Calculations on cubic columbium (Nb) (Im-3m) with OFR2 yield a density of states within about 0.2 eV of the Fermi level of 1.538 states/eV per atom and a mean Fermi velocity of 5.548 10⁵ m/s.
With AFQMC, we obtain for tetragonal Li2BaGeO4 (I-42m) a cohesive energy of 4.952 eV/atom.
Calculations on tetragonal K2CdSnS4 (I-42m) (ε_biax = +0.5% in the (110) plane) with DFT-PBEsol yield a volume of 25.0 Å³/atom.
Calculations on SrFeCoSi2 (I-4m2) (+1.5% biaxial strain in the (001) plane) with PET-OMat-S (machine-learned potential) yield an energy relative to the unstrained cell of 4.948 meV/atom and a mean in-plane stress, positive in tension of 3.095 GPa.